| crystal | symmetry | system | method | result |
|---|---|---|---|---|
| CoPt4Ni3 | I4/mmm | at 4.5 GPa | PBEsol | net magnetic moment μ 0.67 μB per atom |
| Co9ZnGa2 | P4/mmm | (001)-plane biaxial strain: -4.5% | PBEsol+SOC | electronic density of states near the Fermi level (within about 0.4 eV) 1.411 states/eV per atom; largest single-site spin moment (m_max) 1.535 μB; highest atom-resolved orbital moment m_L in absolute value 0.098 μB |
| CP2OSe2 | P2_12_12_1 | - | rev-vdW-DF2 | energy at which optical absorption first reaches 10 per micrometre 1.148 eV; R(589 nm) 31.02 %; refractive index n (λ = 589 nm) 3.106; imaginary part of the refractive index at 589 nm 1.072; refractive index n (λ = 193 nm) 1.638; imaginary part of the refractive index at 193 nm 1.243 |
| Pb3Ge2Sn | I-4m2 | - | OFR2 | mean atomic volume 33.2 Å³ per atom |